DFT results

crystal & symmetry & system & functional & calculated band gap [eV] \\
\hline
rhombohedral Ga₃InPAs₃ (112̄0) surface & R3m & 8.1 Å thick film & HSE06 hybrid DFT & 1.74 \\